Q: What does RPBE//r2SCAN+rVV10 give for the removal of one surface atom as GeCl(g) on partially Cl-substituted Ge(110):H (one H per top Ge atom, 8.8 H nm⁻² exchanged for Cl) (1.36 nm² cell) (remark: not checked against measurements; an upper bound)?
A: The removal energy (at the easiest site found, with any ligands taken from the surface) is 1.72 eV.

Q: What does r2SCAN+rVV10 give for the removal of one surface atom as SiF(g) on initially bare 4H-SiC(112̄0) slab + 3.7 F nm⁻² (1.07 nm² cell) (remark: not checked against measurements; an upper bound)?
A: The removal energy (at the easiest site found, with any ligands taken from the surface) is 5.88 eV.

Task: estimate the r2SCAN+rVV10 result for the removal of one surface atom as Ag(g) on O/Ag(111) with 3.5 O atoms nm⁻² adsorbed on the originally clean surface (0.86 nm² cell) (remark: not checked against measurements; an upper bound).
Answer: removal energy (at the easiest site found, with any ligands taken from the surface) 3.70 eV

Task: estimate the HSE06//r2SCAN+rVV10 result for the removal of one surface atom as SiF4(g) on α-quartz SiO2(10-10) with 7.6 vicinal silanols per nm², after adsorbing 4.6 HF per nm² (1.31 nm² cell) (remark: not checked against measurements; an upper bound).
Answer: removal energy (at the easiest site found, with any ligands taken from the surface) 2.58 eV

Task: estimate the rev-vdW-DF2//r2SCAN+rVV10 result for the removal of one surface atom as Au(g) on O/Au(111) with 6.9 O atoms nm⁻² adsorbed on the originally clean surface (0.87 nm² cell) (remark: not checked against measurements; a rebuilt layer, which a real surface needn't reach; an upper bound).
Answer: removal energy (at the easiest site found, with any ligands taken from the surface) 3.92 eV

Task: estimate the r2SCAN+rVV10 result for the removal of one surface atom as AlBr3(g) on initially bare amorphous Al2O3, after replacing 5.4 O per nm² by 2 Br each (1.11 nm² cell) (remark: not checked against measurements; a rebuilt layer, which a real surface needn't reach; an upper bound; one patch of a glass that a learned potential made; the slab may be too thin).
Answer: removal energy (at the easiest site found, with any ligands taken from the surface) 1.26 eV

Task: estimate the RPBE//r2SCAN+rVV10 result for the removal of one surface atom as Co(g) on initially bare CoSi2(111), ending in a Si-Co-Si trilayer, after adsorbing 12.8 Cl per nm² (1.10 nm² cell) (remark: not checked against measurements; a rebuilt layer, which a real surface needn't reach; an upper bound).
Answer: removal energy (at the easiest site found, with any ligands taken from the surface) 5.58 eV

Task: estimate the HSE06//r2SCAN+rVV10 result for the removal of one surface atom as ZrF4(g) on initially clean m-ZrO₂(001) after O → 2 F exchange at 2.8 O/nm² (rearranged structure) (1.07 nm² cell) (remark: not checked against measurements; an upper bound).
Answer: removal energy (at the easiest site found, with any ligands taken from the surface) 5.24 eV